Calculated properties

| crystal | case | method | remark | nearest-neighbour W–Mo spacing (minimum) [Å] | minimum W-W distance [Å] | Bader charge on the tungsten solute [e] | grain boundary expansion relative to the clean boundary, measured along the boundary normal [Å] |
|---|---|---|---|---|---|---|---|
| W solute at the bcc Mo Σ13 (431)[-111] STGB | occupying Mo lattice sites, 3.95 solutes per nm² | r²SCAN | the solute's site lies off the boundary plane | 2.66 | 2.73 | -0.15 | 0.00 |